With hybrid DFT (HSE06), we obtain for a (105) slab of Ga2InAg3Se6 in I-4 (Ag-terminated, with Se beneath, from the bulk band edges) an ionisation energy of 5.95 eV. With hybrid DFT (HSE06), we obtain for the (010) surface of BiInO3 in Pna21 (ending in O over O and O, from the bulk band edges) an ionisation energy of 6.66 eV. With hybrid DFT (HSE06), we obtain for a (100) slab of Cd3HgTe4 in P-4m2 (HgCdTe2-terminated, with Cd2Te2 beneath, from the bulk band edges) an ionisation energy of 5.64 eV. With DFT (r2SCAN), we obtain for a (110) slab of Ag2GeO3 in Cmc21 (Ag-terminated, with O beneath, from the bulk band edges) an ionisation energy of 6.34 eV. Calculations on the (110) surface of HgZnS2 in Pmc21 (ending in HgZnS2 over HgZnS2, from the bulk band edges) with hybrid DFT (HSE06) yield an ionisation energy of 6.35 eV. Calculations on a (110) slab of SnCdAsP in I212121 (CdSnP2-terminated, with CdSnAs2 beneath, from the bulk band edges) with hybrid DFT (HSE06) yield an ionisation energy of 5.37 eV. Calculations on the (101) surface of SrSc2Se4 in Pnma (ending in Se over ScSe, from the bulk band edges) with hybrid DFT (HSE06) yield an ionisation energy of 5.94 eV. With hybrid DFT (HSE06), we obtain for a (31-1) slab of Ga2MgF6 in C2/c (F-terminated, with 2 F beneath, from the bulk band edges) an ionisation energy of 8.58 eV.